Simulation summary

| Compound | Case | Method | Remark | BE(Pt 4f7/2) relative to the Fermi edge with single-line experimental calibration [eV] | Pt 4f7/2 binding energy shift relative to the substrate peak [eV] | ΔBE_initial(Pt 4f7/2) vs. substrate peak [eV] | Final-state (screening) contribution to the Pt 4f7/2 binding energy shift from the substrate line [eV] |
|---|---|---|---|---|---|---|---|
| Pt(111) (clean surface) | surface Pt atom (bonded to H and 9 Pt; 0.1 Å above the adsorbate-free surface's top heavy atom) beside reacted SiH2I2 (split into SiH (on Pt), H (on Pt) and 2 × I (on Pt)), adsorption density 0.94 nm⁻² | r2SCAN ΔSCF on r2SCAN+rVV10 geometries | its lab check passed, but had no case like this; other products may be lower | 71.00 | -0.06 | -0.31 | 0.25 |